Computed values

DFT-PBEsol gives P substituting for B (PB) (site 2 of 2) in Co₅NiB₂ (Pmn2₁) (on 1 of 8 sublattice sites) a density of states within about 0.4 eV of the Fermi level of 1.040 states/eV per atom, a spin polarisation near the Fermi level of -54.47 %, a net spin moment of the cell of 22.9 μB and a largest spin moment on one atom of 1.263 μB.
HSE06+D3(BJ) predicts that a neutral Se monovacancy (VSe) (site 3 of 3) in ordered TaWS₂.₅Se₁.₅ (P3m1) (36-site supercell) has a density of states within about 0.4 eV of the Fermi level of 0.219 states/eV per atom.
DFT-PBEsol gives Re substituting for In (ReIn) in InBi (indium monobismuthide) (P4/nmm) (x_Re = 25%) a density of states within about 0.4 eV of the Fermi level of 0.616 states/eV per atom.
DFT-r2SCAN gives a neutral Yb monovacancy (VYb) in YbRh₂ (Fd3̄m) (24-site supercell) (remark: 4f moments left out) a density of states within about 0.4 eV of the Fermi level of 1.020 states/eV per atom, a spin polarisation near the Fermi level of -14.03 % and a largest spin moment on one atom of 0.212 μB.
DFT-HSE06 gives Br substituting for S (BrS) in YPd₃S₄ (Pm3̄n) (on 1 of 16 sublattice sites) a density of states within about 0.4 eV of the Fermi level of 0.249 states/eV per atom.
DFT-PBEsol predicts that a neutral Pd-on-Pt antisite in PtPdSi (Pnma) (24-atom cell) has a density of states within about 0.4 eV of the Fermi level of 0.188 states/eV per atom.
DFT-r2SCAN predicts that CaCuZnAl (R3m) has a density of states within about 0.4 eV of the Fermi level of 0.390 states/eV per atom.
r²SCAN+SOC predicts that a neutral Ca-on-Mg antisite defect (CaMg) in CaMgSn₆ (P4/mmm) (32-site supercell) has a density of states within about 0.4 eV of the Fermi level of 0.415 states/eV per atom.
DFT-PBEsol gives a neutral Ru vacancy (8-fold site) in WRu5Si4 (P4/mmm) (40-atom cell) a density of states within about 0.4 eV of the Fermi level of 0.372 states/eV per atom.
DFT (LDA) predicts that In substituting for Ge (InGe) (next to 3 Ge and 1 Sn) in ordered Sn₀.₆Ge₀.₄ (Cm) (on 1 of 12 sublattice sites) has a density of states within about 0.4 eV of the Fermi level of 0.158 states/eV per atom.
rev-vdW-DF2 gives Mg₃Y₃CuGe₂ (P6̄2m) a density of states within about 0.4 eV of the Fermi level of 0.389 states/eV per atom.
TM gives Sc₃In₂Al (P4/mmm) a density of states within about 0.4 eV of the Fermi level of 0.816 states/eV per atom.